Calculated properties

Q: What does r²SCAN + harmonic transition-state theory give for a Si dangling bond (backed by two Si and one Ge, a model of the Pb1 centre) near the interface of SiO2 on Si0.75Ge0.25(001) strained to Si (1.0 Å into the Si0.75Ge0.25 from interface 1, total charge +1, reaction: Si-H + H in a bond of the channel → bare Si + H2) (remark: one path at one site in one model; an end point may not be fully relaxed; only H's modes are counted; no tunnelling; the same calculation in HSE06 missed its lab check)?
A: The reverse-rate isotope ratio, H over D, at T = 125 °C is 2.5 and the reverse-rate isotope ratio, H over D, at T = 400 °C is 2.2.

Task: estimate the r²SCAN + harmonic transition-state theory result for an O vacancy near the interface of amorphous HfO2 on amorphous InGaZn4O7 (1.8 Å into the amorphous HfO2 from interface 1, total charge 0, reaction: the O vacancy + H2 → 2 H on its cations) (remark: one path at one site in one model; may include a change elsewhere in the stack; only H's modes are counted, with one too many at the saddle; no tunnelling; not checked against measurements).
Answer: reverse-rate isotope ratio, H over D, at T = 125 °C 2.0 and reverse-rate isotope ratio, H over D, at T = 400 °C 1.4

Task: estimate the r²SCAN + harmonic transition-state theory result for a Si dangling bond (backed by two C and one N) near the interface of nitrided SiO2 on 4H-SiC(11-20) (0.6 Å into the 4H-SiC from interface 2, total charge 0, reaction: Si• + H2O → Si-OH + H) (remark: one path at one site in one model; the bonds that change differ from those named; an end point may not be fully relaxed; only H's modes are counted; no tunnelling; not checked against measurements).
Answer: reverse-rate isotope ratio, H over D, at T = 125 °C 0.9 and reverse-rate isotope ratio, H over D, at T = 400 °C 1.2

Task: estimate the r²SCAN + harmonic transition-state theory result for three-coordinated Si defect (2 × N, 1 × O neighbors) near the interface of Si(001) with Si2N2O (3.4 Å into the amorphous Si2N2O from interface 2, total charge +1, reaction: Si-H + H on an anion → bare Si + H2) (remark: one path at one site in one model; the bonds that change differ from those named; only H's modes are counted, with one too many at the saddle; no tunnelling; not checked against measurements).
Answer: reverse-rate isotope ratio, H over D, at T = 125 °C 1.3 and reverse-rate isotope ratio, H over D, at T = 400 °C 1.3

Q: What does r²SCAN + harmonic transition-state theory give for a Si dangling bond (backed by three Si, a model of the Pb1 centre) near the interface of SiO2/Si(001) interface (0.6 Å into the Si from interface 2, total charge 0, reaction: Si-H + HF → Si-F + H2) (remark: one path at one site in one model; the products have a lower arrangement; only H's modes are counted; no tunnelling; not checked against measurements)?
A: The reverse-rate isotope ratio, H over D, at T = 125 °C is 2.0 and the reverse-rate isotope ratio, H over D, at T = 400 °C is 2.0.